Within GGA-PBE, tetragonal Li₃Cr₂Zn₃ (space group P4mm, tetragonal) (+0.5% biaxial strain in the (001) plane) is found to have a lattice parameter a of 4.018 Å, a c of 7.857 Å, a density of 4.203 g/cm^3, a mean nearest-neighbour distance of 2.730 Å, a shortest Zn–X distance (X in the first shell) of 2.687 Å and a d_max from Zn to its first coordination shell of 2.842 Å.
tetragonal ordered Ge₀.₂Si₀.₈C (space group I4̄m2, tetragonal) was studied in GGA-PBEsol, where its lattice parameter a equals 3.111 Å, its c equals 21.98 Å, its density equals 3.826 g/cm^3, its mean nearest-neighbour distance equals 1.897 Å, its shortest Si–X distance (X in the first shell) equals 1.886 Å and its d_max from Si to its first coordination shell equals 1.895 Å.
Within GGA-PBE, Cr2HfTiN4 (space group P2/m) is found to have a lattice parameter a of 5.066 Å, a length of lattice vector b of 3.086 Å, a c of 5.326 Å, a density of 8.232 g/cm^3, a mean nearest-neighbour distance of 2.112 Å and a β (conventional cell) of 110.6 deg.
orthorhombic LiAuO (space group Fddd, orthorhombic) (at 5 GPa) was studied in GGA-PBE, where its lattice parameter a equals 7.599 Å, its length of lattice vector b equals 8.188 Å, its c equals 9.632 Å, its density equals 9.749 g/cm^3, its mean nearest-neighbour distance equals 1.988 Å and its shortest Au–X distance (X in the first shell) equals 2.088 Å.
hexagonal Gd₂Co₁₂P₇ (space group P6̄, hexagonal) was studied in PBE+U, where its lattice parameter a equals 9.029 Å and its c equals 3.598 Å.
spinel Co₃O₄ was studied in GGA-PBE, where its lattice parameter a equals 8.094 Å, its density equals 6.032 g/cm^3, its mean nearest-neighbour distance equals 1.927 Å, its shortest Co–X distance (X in the first shell) equals 1.926 Å and its d_max from Co to its first coordination shell equals 1.930 Å. As measured, it has a = 8.09 Å (H1_1 (spinel type), diffraction) and a density of 6.07 g/cm³ (cubic, 298 K).
monoclinic Y₂CoNi₁₁P₇ (space group Pm, monoclinic) was studied in GGA-PBE, where its lattice parameter a equals 9.027 Å, its length of lattice vector b equals 3.672 Å, its c equals 9.030 Å and its β (conventional cell) equals 119.9 deg.
tetragonal TiCoCuAl (space group P4mm, tetragonal) (+1.6% biaxial strain in the (001) plane) was studied in GGA-PBEsol, where its lattice parameter a equals 2.854 Å, its c equals 6.311 Å, its density equals 6.373 g/cm^3, its mean nearest-neighbour distance equals 2.510 Å, its shortest Co–X distance (X in the first shell) equals 2.498 Å and its d_max from Co to its first coordination shell equals 2.512 Å.